| crystal | symmetry | method | relative weight of the Wigner coherence term in κ$_{lat}$ at 300 K (BTE with the HSE06 hybrid functional) [%] | κ$_{ph}$ anisotropy ratio (max/min, 300 K, HSE06-BTE) | lowest principal lattice thermal conductivity (LTC) at 300 K from an HSE06 phonon BTE calculation [W/mK] | average phonon linewidth-to-frequency ratio at 300 K from the Boltzmann transport equation with HSE06 [%] | directionally averaged HSE06 κ$_{L}$ at 300 K [W/mK] |
|---|---|---|---|---|---|---|---|
| BeSnP2 | I-42d | Boltzmann equation in the hybrid HSE06 | 0.00 | 1.10 | 35.73 | 0.30 | 38.2 |